Calculated properties

- (101̄0) YCo₃B₂ surface in P6/mmm: r2SCAN surface energy 2.65 J/m2
- Li₂PdSb in F4̄3m: r2SCAN+rVV10 formation energy -0.68 eV/atom